Within PBE0-D3(BJ)/SMD//B3LYP-D4, the aqueous oxidation of the Si-Sb bond of SiH2(OH)-SbH2 (a cluster model of antimony-doped silicon) by H2SO5 (3 further explicit waters, etchant at 1 mol/L, its parts already together, one-step oxidation) (remark: this method missed its lab check; a lower path may exist) is found to have a free energy of activation ΔG_act (25 °C, max. rise from reactants or any prior minimum) of 61.9 kJ mol⁻¹ and a base-10 logarithm of the per-bond Eyring rate in s⁻¹ at 25 °C and a pre-associated etchant concentration of 1 mol L⁻¹ of 1.9.

Within LC-ωPBE-D3(BJ)/SMD//B3LYP-D4, water-induced splitting of the B(OH)2-OSi(OH)3 cluster (borosilicate glass model) at its B-O linkage in aqueous medium (in neat water with 4 additional explicit waters, associative route) (remark: this method missed its lab check) is found to have a free energy of activation ΔG_act (25 °C, max. rise from reactants or any prior minimum) of 52.1 kJ mol⁻¹ and a base-10 logarithm of the per-bond Eyring rate (s⁻¹) in neat water at 25 °C of 3.7.

Within ωB97M-V/C-PCM//B3LYP-D4, the reaction Si(OH)3-SiH2PH2 + HF2⁻ in water that cleaves the Si-Si bond (cluster model of P-doped silicon) (3 added explicit waters, c(etchant) = 1 mol/L, along the associative path) (remark: this method missed its lab check) is found to have a free energy of activation ΔG_act (25 °C, max. rise from reactants or any prior minimum) of 51.4 kJ mol⁻¹ and a log10 k (Eyring, per bond, k in s⁻¹, 25 °C, 1 M etchant) of 3.8.

Within PBE0-D3(BJ)/SMD//B3LYP-D4, HF2⁻ attack on SiH2(OH)-H in water leading to Si–H cleavage (3 added explicit waters, c(etchant) = 1 mol/L, along the associative path) (remark: this method missed its lab check) is found to have a free energy of activation ΔG_act (25 °C, max. rise from reactants or any prior minimum) of 50.3 kJ mol⁻¹ and a log10 k (Eyring, per bond, k in s⁻¹, 25 °C, 1 M etchant) of 4.0.

aqueous-phase acidic hydrolysis of the silicon–nitrogen bond by H3O⁺ in silicon nitride modeled as the Si(NH2)2(OH)-NHSiH3 cluster (+4 explicit H2O, 1 M etchant, associative route, 2nd alternative to the lowest route found) was studied in LC-ωPBE-D3(BJ)/SMD//B3LYP-D4 (remark: this method missed its lab check; ωB97M-V's Si-N barriers are far below those from measured etch rates), where its free energy of activation ΔG_act (25 °C, max. rise from reactants or any prior minimum) equals 64.4 kJ mol⁻¹.

wet-chemical scission of the organosilicate low-k model compound Si(OSiH3)(CH3)2–OSiH3 at its Si–O bond by HF combined with HCl in aqueous medium (3 extra waters included explicitly, relative to the preassociated etchant at 1 M, direct path without adduct, other than the lowest found) was studied in ωB97M-V/SMD//B3LYP-D4 (remark: this method missed its lab check), where its free energy of activation ΔG_act (25 °C, max. rise from reactants or any prior minimum) equals 77.5 kJ mol⁻¹.